Calculations on an O atom (bonded to 1 O at 1.44 Å, 1 Ga at 1.92 Å and 1 In at 2.34 Å; 3.2 Å from the defect's centre; 2.3 Å into the amorphous InGaZnO4 from the interface) at a Ga vacancy with added H (charge 0; 1.3 Å into the amorphous InGaZnO4 from the interface) in a stack of amorphous InGaZnO$_{4}$ with an amorphous SiO$_{2}$ overlayer (model #2) with HSE06 (remark: one small model of the interface; includes a wider rearrangement of the stack; atoms move off their sites) yield an IAO-derived net atomic charge q(O) in the ground state of -0.43 e. Calculations on an O atom (bonded to 1 H at 0.96 Å and 1 Si at 1.61 Å with an angle of 120°; 3.5 Å into the amorphous SiO2 from the interface) in a stack of SiO2 on 3C-SiC(001) with HSE06 (remark: one small model of the interface) yield an IAO-derived net atomic charge q(O) in the ground state of -0.86 e. Calculations on an O atom (bonded to 2 Si at 1.61 to 1.64 Å with an angle of 124°; 2.4 Å into the amorphous SiO2 from the SiO2/HfO2 interface nearest the channel's lower face) in a stack of HfO$_{2}$/SiO$_{2}$ on s-Si$_{0.5}$Ge$_{0.5}$(001) (pseudomorphic to Si) with HSE06 (remark: one small model of the interface; the alloy is an ordered stand-in) yield an IAO-derived net atomic charge q(O) in the ground state of -0.92 e. Calculations on an O atom (bonded to 3 Hf at 2.00 to 2.77 Å and 1 Zn at 2.07 Å; 2.3 Å from the defect's centre; 3.6 Å into the amorphous HfO2 from the interface) at an O vacancy (charge 0; 3.1 Å into the amorphous HfO2 from the interface) in a stack of non-crystalline HfO$_{2}$ layer over a non-crystalline InGaZn$_{4}$O$_{7}$ underlayer with HSE06 (remark: one small model of the interface; includes a wider rearrangement of the stack) yield an IAO-derived net atomic charge q(O) in the ground state of -0.87 e. Calculations on an added O atom (bonded to 3 Ga at 1.92 to 1.95 Å; 1.4 Å into the GaN from the interface at the Ga face (0001) of GaN) at an N vacancy with added O (charge -1; 1.4 Å into the GaN from the interface at the Ga face (0001) of GaN) in a stack of polar-oriented GaN with SiO$_{2}$ overlayers with HSE06 (remark: one small model of the interface) yield an IAO-derived net atomic charge q(O) in the ground state of -0.73 e.